Be2S3Zn (space group P6_1, no. 169)
functional: r²SCAN, averaged at 300 K, over all directions
direction-averaged hole mass: 1.20 m_e